Calculated properties

Q: What does G₀W₀@r2SCAN give for PbFCl-type SrClF?
A: The calculated Eg^QP (G₀W₀) is 9.25 eV.

Task: estimate the r²SCAN result for Ag8Cd15Al8ReO32 (P1).
Answer: density ρ 6.33 g/cm3, energy relative to competing phases 186 meV per atom and cohesive energy Ec 4.18 eV atom⁻¹

Q: What does HSE give for TiSi2O6 (C2/c)?
A: The net magnetization is 0.00 Bohr magnetons per atom.

Task: estimate the r²SCAN result for Mg8FeAl15O32 (R-3m).
Answer: heat of formation -3.17 eV atom⁻¹

Q: What does r²SCAN give for ZrVW(121) surface (Imma) (remark: on (121), O next to V and Zr, H to V, W and Zr)?
A: The EFS(H2O dissociation, adjacent fragments, r²SCAN) is -3.36 eV.

Q: What does r2SCAN+U give for La2ZnNiO6 (R-3)?
A: The calculated smallest direct gap is 1.64 eV.

Q: What does B3LYP give for Ga31AlO48 (R3)?
A: The net magnetization is 0.00 Bohr magnetons per atom.

Task: estimate the r²SCAN result for Hf3ZrO (Cm).
Answer: G 63 GPa and modulus of elasticity 164 GPa

Q: What does a search for hops corrected in HSE06 (with a learned potential, which alone relaxed some or all structures) give for Bi2MgMnO6 (R3)?
A: The HSE06 migration barrier of interstitial Cu along the lowest-energy path is 1.028 eV.

Task: estimate the r²SCAN result for the (010) surface of Ag4HgGe2S7 (Cc) (remark: perhaps lowered by a distortion).
Answer: surface energy 0.37 J/m^2

Task: estimate the r2SCAN+rVV10 result for (XeF2)(IF5) (I4/m).
Answer: net magnetization 0.00 Bohr magnetons per atom

Q: What does r²SCAN give for Mn9Co8NiAl18 (C2/m)?
A: The K0 is 112 GPa.

Q: What does r²SCAN give for CaGeN2(110) surface (I-42d)?
A: The E_vac − E_VBM is 4.59 eV.

Task: estimate the r²SCAN result for Ti2Ni3Ir3 (Pmmm).
Answer: net magnetization 0.11 Bohr magnetons per atom

Task: estimate the r²SCAN result for MnFe3Ni6 (P21/m).
Answer: net magnetization 1.65 Bohr magnetons per atom

Task: estimate the r²SCAN result for HfZr27Te26 (Amm2).
Answer: atomic volume 24.3 A^3/atom